Computed values

With PBE0-D3(BJ), we obtain for the gas-phase reaction CH2CCHNH2 → CHCCHNH2 + H (remark: not checked against measurements) an enthalpy of reaction at 298 K of 347.0 kJ mol⁻¹ and a reaction entropy change, ΔS_r, at 298 K and 1 bar of 122 J/(mol K).

Calculations on the gas-phase formation of W(CH3)4(OH)2 and CH4 from W(CH3)5(OH) and H2O by protonolysis with PBE0-D3(BJ)//ωB97X-D3(BJ) (remark: the same calculation in ωB97M-V missed its lab check on transition metals' reaction enthalpies) yield a ΔH_rxn at 298 K of -122.6 kJ mol⁻¹.

Calculations on the gas-phase insertion WCl5 + GeH2 → W(GeH2Cl)Cl4 with r2SCAN-D4//ωB97X-D3(BJ) (remark: the same calculation in ωB97M-V missed its lab check on transition metals' reaction enthalpies; strong spin-orbit coupling is left out; the bond is only partly broken in the product) yield a ΔH_rxn at 298 K of -188.9 kJ mol⁻¹.

With PBE0-D3(BJ)//ωB97X-D3(BJ), we obtain for CrO2Cl2 + SiCl2 → CrO2(SiCl3)Cl (insertion, gas phase) (remark: the same calculation in ωB97M-V missed its lab check on transition metals' reaction enthalpies; a species has a lower, rearranged form) a ΔH_rxn at 298 K of -192.5 kJ mol⁻¹.

Calculations on the gas-phase protolysis WH(CH3O)Cp2 + CH3OH → W(CH3O)2Cp2 + H2 with ωB97M-V//ωB97X-D3(BJ) (remark: this method missed its lab check on transition metals' reaction enthalpies) yield a ΔH_rxn at 298 K of 4.2 kJ mol⁻¹, a ΔG of reaction at 100 °C and 1 bar of 25.3 kJ mol⁻¹, a ΔG of reaction at 200 °C and 1 bar of 30.6 kJ mol⁻¹, a ΔG of reaction at 300 °C and 1 bar of 35.5 kJ mol⁻¹ and a ΔG of reaction at 400 °C and 1 bar of 40.1 kJ mol⁻¹.

Calculations on the gas-phase protolysis SiH2ClOCH3 + CH3OH → SiH2(OCH3)2 + HCl with CCSD(T)//ωB97X-D3(BJ) yield a ΔH_rxn at 298 K of -11.2 kJ mol⁻¹.

With PBE0-D3(BJ)//ωB97X-D3(BJ), we obtain for the gas-phase abstraction NbH3Cp2 + CH3 → NbH2Cp2 + CH4 (remark: the same calculation in ωB97M-V missed its lab check on transition metals' reaction enthalpies) a ΔH_rxn at 298 K of -179.6 kJ mol⁻¹.

With r2SCAN-D4//ωB97X-D3(BJ), we obtain for the silyl-transfer reaction VCl4 + Si2H6 → V(SiH3)Cl3 + SiH3Cl in the gas phase (remark: not checked against measurements) a ΔH_rxn at 298 K of 39.9 kJ mol⁻¹.

Calculations on the conversion of gaseous Nb((CH3)3CN)(N(CH3)2)3 and Si2H6 into gaseous Nb(SiH3NC(CH3)3)(N(CH3)2)3(SiH3) via addition with PBE0-D3(BJ)//ωB97X-D3(BJ) (remark: not checked against measurements) yield a ΔH_rxn at 298 K of -3.9 kJ mol⁻¹.

Calculations on the gas-phase formation of WO(NH2)2F2 and HF from WO(NH2)F3 and NH3 by protonolysis with PBE0-D3(BJ)//ωB97X-D3(BJ) (remark: the same calculation in ωB97M-V missed its lab check on transition metals' reaction enthalpies) yield a ΔH_rxn at 298 K of 38.4 kJ mol⁻¹.

Calculations on the gas-phase protolysis WOCl3I + HI → WOCl2I2 + HCl with r2SCAN-D4//ωB97X-D3(BJ) (remark: the same calculation in ωB97M-V missed its lab check on transition metals' reaction enthalpies) yield a ΔH_rxn at 298 K of 9.4 kJ mol⁻¹.

With CCSD(T)//ωB97X-D3(BJ), we obtain for the gas-phase formation of Hf(PH2)Cl3 and HCl from HfCl4 and PH3 by protonolysis (remark: the same calculation in ωB97M-V missed its lab check on transition metals' reaction enthalpies) a ΔH_rxn at 298 K of 143.6 kJ mol⁻¹.

With r2SCAN-D4//ωB97X-D3(BJ), we obtain for the gas-phase protolysis TaH3Cp2 + HBr → TaH3CpBr + CpH (remark: the same calculation in ωB97M-V missed its lab check on transition metals' reaction enthalpies) a ΔH_rxn at 298 K of 59.8 kJ mol⁻¹.

With PW6B95-D3(BJ)//ωB97X-D3(BJ), we obtain for the gas-phase protolysis WBr5 + N2H4 → W(NH2NH)Br4 + HBr (remark: the same calculation in ωB97M-V missed its lab check on transition metals' reaction enthalpies; strong spin-orbit coupling is left out) a ΔH_rxn at 298 K of -42.5 kJ mol⁻¹.

With r2SCAN-D4//ωB97X-D3(BJ), we obtain for the gas-phase protolysis NbCl5 + CH3CH2OH → Nb(CH3CH2O)Cl4 + HCl (remark: the same calculation in ωB97M-V missed its lab check on transition metals' reaction enthalpies) a ΔH_rxn at 298 K of -40.9 kJ mol⁻¹.

With CCSD(T)//PBE0-D3(BJ), we obtain for the gas-phase reaction CF2C(OH)CHC(CF3)OH → CF2CCHC(CF3)O + H2O (remark: not checked against measurements) an enthalpy of reaction at 298 K of 113.3 kJ mol⁻¹.

Calculations on the gas-phase formation of RhH2F4 and HF from RhHF5 and H2 by protonolysis with r2SCAN-D4//ωB97X-D3(BJ) (remark: the same calculation in ωB97M-V missed its lab check on transition metals' reaction enthalpies; a species has a lower, rearranged form; a species is a high-lying quartet, not what would really form) yield a ΔH_rxn at 298 K of -3.3 kJ mol⁻¹.

With r2SCAN-D4//ωB97X-D3(BJ), we obtain for the gas-phase silylation Ti(CH3CH(CH3)O)4 + Si2H6 → Ti(CH3CH(CH3)O)3(SiH3) + SiH3OCH(CH3)2 (remark: not checked against measurements) a ΔH_rxn at 298 K of 59.4 kJ mol⁻¹.

With r2SCAN-D4//ωB97X-D3(BJ), we obtain for the gas-phase abstraction Rh(EtCp)(cod) + CH3 → Rh(cyclo[C(CH2CH2)CHCHCHCH])(cod) + CH4 (cod: 1,5-cyclooctadiene) (remark: the same calculation in ωB97M-V missed its lab check on transition metals' reaction enthalpies) a ΔH_rxn at 298 K of -17.4 kJ mol⁻¹.

Calculations on the gas-phase ligand exchange Mo(CH2CHCH2)4 + Zn(C2H5)2 → Mo(CH2CHCH2)3(C2H5) + Zn(CH2CHCH2)(C2H5) with r2SCAN-D4//ωB97X-D3(BJ) (remark: not checked against measurements) yield a ΔH_rxn at 298 K of 42.7 kJ mol⁻¹.

With ωB97M-V//ωB97X-D3(BJ), we obtain for the gas-phase insertion MoH2(EtCp)2 + SiF2 → MoH(SiHF2)(EtCp)2 (remark: this method missed its lab check on transition metals' reaction enthalpies) a ΔH_rxn at 298 K of -194.1 kJ mol⁻¹, a ΔG of reaction at 100 °C and 1 bar of -123.1 kJ mol⁻¹, a ΔG of reaction at 200 °C and 1 bar of -103.7 kJ mol⁻¹, a ΔG of reaction at 300 °C and 1 bar of -84.5 kJ mol⁻¹ and a ΔG of reaction at 400 °C and 1 bar of -65.3 kJ mol⁻¹.

With PBE0-D3(BJ)//ωB97X-D3(BJ), we obtain for the gas-phase formation of Ga(OH)2F and HF from Ga(OH)F2 and H2O by protonolysis a ΔH_rxn at 298 K of 18.9 kJ mol⁻¹.

Calculations on the gas-phase protolysis Ta(CH3)Cl4 + HCl → TaCl5 + CH4 with r2SCAN-D4//ωB97X-D3(BJ) (remark: the same calculation in ωB97M-V missed its lab check on transition metals' reaction enthalpies) yield a ΔH_rxn at 298 K of -138.3 kJ mol⁻¹.

With CCSD(T)//ωB97X-D3(BJ), we obtain for the gas-phase oxidative addition RhCp(CO) + PH3 → RhH(PH2)Cp(CO) (remark: the same calculation in ωB97M-V missed its lab check on transition metals' reaction enthalpies) a ΔH_rxn at 298 K of -179.4 kJ mol⁻¹.